Computed values

clean Si(001)-2×1 at an in-plane strain of +1.5%, reaction As (adatom) + Si (top layer) → As (top layer) + Si (adatom) (an adatom's exchange into the top layer), periodic surface cell, 2.44 nm² / transition-state theory on HSE06-D3(BJ)//r2SCAN+rVV10 (remark: not checked against measurements; a bare dimer is flat rather than buckled in some state; a structure isn't fully relaxed; on this stretched face a flat dimer may be lower; the path was followed in a higher electronic state) / log10 of the rate coefficient for crossing the barrier, in s⁻¹, at 400 °C: 4.3 / log10 of the rate coefficient for crossing the barrier, in s⁻¹, at 600 °C: 6.3 / log10 of the rate coefficient for crossing the barrier, in s⁻¹, at 800 °C: 7.5 / log10 of the rate coefficient for crossing the barrier, in s⁻¹, at 1000 °C: 8.4
BCl$_{3}$ on a-SiO$_{2}$ with 2.1 Me3SiO and 2.1 OH per nm², undissociated, 0.69 molecules/nm² / RPBE-D3//r2SCAN+rVV10 (remark: not checked against measurements; distant slab atoms move, so it may depend on the cell's size; one small patch, and a learned potential made the glass; the surface is metastable, as it has a lower form; at best metastable, as a reacted form is lower in r2SCAN+rVV10) / E$_{slab}$+ads − E$_{slab}$ − E$_{ads}$,free: -0.39 eV
amorphous In-Zn oxide (In:Zn = 1:1), O atom (neighbours Zn at 2.05 Å (which has 4 O), In at 2.13 Å (5 O), In at 2.13 Å (5 O), In at 2.14 Å (6 O); 2.67 Å from the defect) at an O vacancy (charge 0; the missing O was bonded to 3 In and 1 Zn; nearest metals Zn at 1.9 Å, In at 2.1 Å, In at 2.2 Å, In at 2.7 Å and Zn at 3.3 Å) / r2SCAN with half a core hole (remark: such values missed their lab check; a learned potential made the glass; the structure isn't a minimum in HSE06; it may ionize in a larger cell) / O K-edge XAS onset shift vs. the same atom in the defect-free structure: -1.02 eV / O K-edge XAS centroid shift vs. the same atom in the defect-free structure: -0.27 eV
gaseous SnH2(tBu), name: (tert-butyl)dihydridotin / ωB97M-V//ωB97X-D3(BJ) / E(cation//cation) − E(cation//neutral): -0.75 eV / anion relaxation energy (E$_{relaxed}$ − E$_{neutral}$ geometry): -0.54 eV
gaseous AlH3(NCMe), name: (acetonitrile)trihydridoaluminium / binary-encounter-Bethe (BEB) theory on Hartree-Fock orbitals with an ωB97M-V threshold (remark: not checked against measurements) / peak electron-impact TICS: 10.5 Å² / incident electron energy at maximum ionization cross section: 65 eV
OH-terminated disordered RuO$_{2}$ layer on Ru(0001) at 3.8 OH/nm², modelling native ruthenium oxide, reaction O-H* + Ru(EtCp)2 → O-Ru(EtCp)* + EtCpH (Ru(EtCp)2 = bis(ethylcyclopentadienyl)ruthenium) at a full inhibitor layer of (dimethylamino)trimethylsilane (bound by SiMe3(NMe2) + H* → SiC3H9* + C2H7N; 2.5 per nm²), in-plane cell area 1.57 nm², pressure of the gas 10 Pa / transition-state theory on rev-vdW-DF2//r2SCAN+rVV10 (remark: not checked against measurements; a lower path may exist; a surface atom is drawn up, over an unknown barrier; an unconfirmed saddle; its electronic state is in doubt; one patch of a glass that a learned potential made; with estimated vibrations) / log10 of net reaction events per site per second at 150 °C, disregarding competing reactions: -35.1 / log10 of net reaction events per site per second at 250 °C, disregarding competing reactions: -28.7 / log10 of net reaction events per site per second at 350 °C, disregarding competing reactions: -24.4
gaseous PMe2(NCO), name: (isocyanato)dimethylphosphine / binary-encounter-Bethe (BEB) theory on Hartree-Fock orbitals with an ωB97M-V threshold (remark: not checked against measurements) / peak electron-impact TICS: 12.8 Å² / incident electron energy at maximum ionization cross section: 78 eV
gaseous SiCl(NCO), name: chloro(isocyanato)silicon / ωB97X-D3(BJ) / energy of zero-point vibrations: 0.416 eV / lowest harmonic vibrational frequency: 64 cm⁻¹ / maximum harmonic wavenumber ν̃_max: 2359 cm⁻¹